Simulation summary

HSE06 run on beta-Ga2O3 [C2/m], Ca on Ga's site next to Zr on Ga's site, charge +1, spin 1/2, on the Ga site with 6 O at a mean 2.00 Å and the Ga site with 6 O at a mean 2.00 Å, about C1 symmetry, nucleus: Zr with 6 O at 1.96 to 2.18 Å, part of the defect, 5.15 Å from the atom with the most spin (remark: the isotropic part is numerically unsure by about 3 MHz; the isotropic part lacks core polarization) finished: A(⁹¹Zr) principal value (smallest in magnitude) = -0.06 MHz, intermediate-magnitude principal value of the ⁹¹Zr hyperfine tensor = 0.07 MHz, A(⁹¹Zr) principal value (largest in magnitude) = 0.07 MHz
HSE06 run on zircon-type ZrSiO4, O-site F (F_O), charge 0, spin 1/2, about Cs symmetry, nucleus: Zr with 8 O at 2.12 to 2.31 Å, 3.63 Å from the atom with the most spin (remark: hardly checked against measurements for such a metal; this charge is never the stable one; much of the isotropic part may be the PAW potential's error; the isotropic part is numerically unsure by about 3 MHz; the orbital term is left out, and may be large; the isotropic part lacks core polarization) finished: A(⁹¹Zr) principal value (smallest in magnitude) = -10.4 MHz, intermediate-magnitude principal value of the ⁹¹Zr hyperfine tensor = -11.5 MHz, A(⁹¹Zr) principal value (largest in magnitude) = -13.1 MHz